Simulation summary

compound; symmetry; system; functional; remark; C_Q(¹³⁷Ba) [MHz]
monoclinic HfO₂; P2₁/c, monoclinic; barium atom occupying a hafnium lattice site next to a tantalum atom occupying a hafnium lattice site, charge -2, spin 1/2, about C1 symmetry, nucleus: Ba with 7 O at 2.36 to 2.59 Å, part of the defect, 3.35 Å from the atom with the most spin; DD-PBE0 on HSE06 geometries; the sign means little, as η is near 1; -86.6